Simulation summary

LaYPd4Al2 (space group P-6m2), neutral Y-on-Pd antisite (11-fold site), 32-atom cell, from the pure elements; PET-OMat-S (machine-learned potential); formation energy 2.4 eV